We ran r2SCAN meta-GGA on K2NaGdF6 [Fm-3m] and found that its modulus of rigidity is 12 GPa and its E-modulus is 34 GPa.

We ran DFT (PBE) on MgB₄N₄ [P3̄m1] and found that its net magnetic moment μ is 0.00 μ_B/atom.

When SnAuGd [F4̄3m] is calculated with r2SCAN meta-GGA, the ρ_calc is 10.23 g/cm3, the signed distance to the hull of all other phases (positive above) is -158 meV per atom and the atomisation energy per atom is 4.48 eV atom⁻¹.

We ran DFT (PBE) on TiAlO₃ [R32] and found that its modulus of rigidity is 112 GPa and its E-modulus is 286 GPa.

When Ti4CdZn [P4/mmm] is calculated with DFT (PBE), the volume per atom is 17.4 A^3/atom.

When CoCsBr₃ [P6₃/mmc] is calculated with r2SCAN+rVV10, the ρ_calc is 4.76 g/cm3.

We ran r2SCAN meta-GGA on Zn₂Si₂BN₅ [C2] and found that its enthalpy of formation is -0.90 eV atom⁻¹.

When RbCsCl₂ [P4/mmm] is calculated with G0W0 with the Bethe-Salpeter equation (from r2SCAN), the calculated optical bandgap at the G0W0/BSE level is 7.55 eV, the lowest G₀W₀-BSE excitation energy at Q = 0 is 7.55 eV and the calculated exciton binding energy included in the optical gap is 0.83 eV.